Calculated properties

ordered CrFe₂Al₀.₅Ga₀.₅ (P4̄m2, no. 115) | TPSS | net magnetization: 1.7 μB/atom
BaWFeP₂ (I4̄m2, no. 119) | PBEsol+SOC | net magnetization: 0.4 μB/atom
FePd3Au (C2/c), (001) surface, 6.7 Å film | HSE06 hybrid DFT | net magnetization: 0.8 μB/atom
MnGaAl₂(100) slab (I4/mmm, no. 139), 7.5 Å thin film | r2SCAN meta-GGA | net magnetization: 0.8 μB/atom
MnFeTi3O8 (Cm) | r2SCAN meta-GGA (remark: not the ground state) | net magnetization: 0.7 μB/atom
CrPd2Au6 (C2/m), (001) surface, 12.1 Å film | DFT-LDA (remark: not the ground state) | net magnetization: 0.4 μB/atom
CrIr (P4/mmm), (110) surface, 16.8 Å film | DFT (PBEsol) (remark: doubtful: the cells may be in different spin or electronic states, so their differences needn't come from the stated change) | net magnetization: 0.1 μB/atom
VPd₅Cu₄(101) slab (P4/mmm, no. 123), 11.8 Å thin film | DFT (PBEsol) | net magnetization: 0.0 μB/atom
MnTeMoO₆ (P2₁2₁2, no. 18), ultrathin sheet, 2 monolayers | rVV10 (remark: not the ground state) | net magnetization: 0.6 μB/atom
FeCo₃ (P3̄m1, no. 164) | r2SCAN meta-GGA | net magnetization: 2.0 μB/atom
CoPt₂Cu, (110)-oriented film, thickness of about 8 Å, with substitution of the outermost Co by Al | HSE06 hybrid DFT | net magnetization: 0.4 μB/atom
LaMn₂SiN(100) slab (Cmcm, no. 63), 5.7 Å thin film | N12 (remark: not the ground state) | net magnetization: 0.6 μB/atom